Computed values

Task: estimate the r2SCAN+rVV10 result for BaIn₂P₂ (space group P6₃/mmc).
Answer: net moment 0.0 μB/atom

Q: What does DFT-r2SCAN give for orthorhombic perovskite CdTiO₃ (space group Pnma)?
A: The net moment is 0.0 μB/atom.

Task: estimate the DFT-r2SCAN result for La₃Ta₃N₈ (space group Pc).
Answer: net moment 0.0 μB/atom

Q: What does r2SCAN+rVV10 give for Li₂MgSn₂Se₄ (space group R3m)?
A: The net moment is 0.0 μB/atom.